ωB97X-D3(BJ) predicts that the transition state of the gas-phase abstraction Cu(Me-amd) + CH3 → Cu(CH3NC(CH3)NCH2) + CH4 (doublet path; Me-amd: N,N'-dimethylacetamidinate) has a magnitude of the imaginary wavenumber of 1410 cm⁻¹, a Cu···C separation in the additional bonding contact between the reactants of 2.03 Å, a Mayer bond order of the extra copper–carbon bond connecting the two reactant fragments of 0.60, a Hirshfeld charge of the first reactant fragment of 0.13 e and a summed atomic spin populations Σρ_spin of the reactant 1 fragment of 0.79. ωB97X-D3(BJ) predicts that the transition state of the gas-phase oxidative addition Rh(Me-amd)(CO)2 + H2S → RhH(Me-amd)(SH)(CO)2 (singlet path; Me-amd: N,N'-dimethylacetamidinate) has a magnitude of the imaginary wavenumber of 640 cm⁻¹ and a Hirshfeld charge of the first reactant fragment of 0.10 e.